Calculated properties

KN3 (R-3m) was studied in HSE06@PBE, where its calculated band gap equals 5.39 eV.
Within PBE, galena (PbS) (Fm-3m) is found to have a hole mass (harmonic mean over directions) of 0.114 m_e. Measurements on it find a hole mass of 0.1 m_e (approximate).